silicon carbide (SiC) (space group F-43m), P on C's site at the intrinsic stacking fault on (111), defect charge of +1
functional: PBEsol on rescaled r²SCAN geometries (VASP)
remark: not checked against measurements; uncertain by about 0.01 eV from the potential step across the fault
dopant segregation energy at the site closest to the fault plane, taken from the side of the polar fault with the lower dopant energy, negative values meaning segregation is favored: 0.145 eV
minimum segregation energy over sites near the planar fault, for the side of the polar fault on which the defect has the lower energy, negative if bound to the fault: -0.033 eV

wurtzite Zn0.67Mg0.33O with Be on 8.33% of the cation sites, stress-free, one quasi-random Zn28Mg16Be4O48 cell, single domain
functional: HSE06
remark: the same calculation in r2SCAN+rVV10 missed its lab check
d33: 12.0 pm/V
d31: -5.4 pm/V
d15: -7.4 pm/V
d33,f (clamped film, along c): 6.61 pm/V

clean (110) surface of RuAl, surface Al atom (bonded to 6 Ru and 3 Al, and to In of the adsorbate; level with the adsorbate-free surface's top heavy atom; one of 2 alike) beside reacted InMe3 (split into CH3In (on Al and Ru) and 2 × CH3 (on Al and Ru)), coverage 1.00 × 10¹⁴ cm⁻²
functional: r²SCAN+rVV10
remark: other products may be lower
d_min(Al–Ru): 2.52 Å
d_max(Al–Ru): 2.61 Å
smallest bonded Al–Al distance: 2.89 Å
longest Al-Al bond distance: 2.98 Å
aluminum–indium bond distance to the adsorbate: 3.02 Å

gaseous Ru(allyl)(CO)3, name: (allyl)tricarbonylruthenium
functional: binary-encounter-Bethe (BEB) theory on Hartree-Fock orbitals with an ωB97M-V threshold
remark: not checked against measurements; Hartree-Fock's electronic state may differ from DFT's
⟨σ_ion v⟩ for Maxwellian electrons at kT_e = 2 eV: 6e-16 m³/s
⟨σ_ion v⟩ for Maxwellian electrons at kT_e = 3 eV: 3.9e-15 m³/s
⟨σ_ion v⟩ for Maxwellian electrons at kT_e = 5 eV: 2.3e-14 m³/s
⟨σ_ion v⟩ for Maxwellian electrons at kT_e = 10 eV: 1.2e-13 m³/s

amorphous multicomponent oxide with In, Ga and Zn cations in a mole ratio of 3:2:1, O atom (of a hydroxyl; neighbours Ga at 1.90 Å (which has 4 O), In at 2.21 Å (6 O); H at 0.976 Å; 0.98 Å from the defect) at interstitial H (charge +1; as a hydroxyl; nearest metals Ga at 2.4 Å, Ga at 2.7 Å, In at 2.8 Å, Ga at 3.1 Å and Ga at 3.4 Å)
functional: r²SCAN ΔSCF
remark: a learned potential made the glass; without the cell's charged background, about 0.2 eV higher per unit of positive charge
core-electron binding energy shift ΔCEBE of O 1s from the O mean in the defect-free film: 1.68 eV

cubic Sc2O3 (space group Ia-3), interstitial Mg
functional: HSE06
remark: this charge state isn't settled
closest magnesium–oxygen distance, charge state -1: 2.00 Å
closest magnesium–oxygen distance, charge state -2: 2.02 Å
closest magnesium–oxygen distance, charge state -3: 2.01 Å
closest magnesium–oxygen distance, charge state -4: 2.00 Å

LaMgCu2 (space group P63/mmc), after r2SCAN structural relaxation
functional: PBEsol
specific Sharvin conductance, (0001) plane: 0.382 ×10¹⁵ S/m²
specific Sharvin conductance, (10-10) plane: 0.667 ×10¹⁵ S/m²
specific Sharvin conductance, (11-20) plane: 0.668 ×10¹⁵ S/m²
specific Sharvin conductance, (10-11) plane: 0.640 ×10¹⁵ S/m²

CuCl2 (001) surface, reaction Cu* + Cl* + HI(g) → CuI* + HCl(g) at a top Cu atom (originally bonded to 4 Cl), 1.67 nm² supercell
functional: rev-vdW-DF2//r²SCAN+rVV10
remark: not checked against measurements; a lower magnetic state may exist; its electronic state is in doubt
ΔE of ligand uptake: -0.31 eV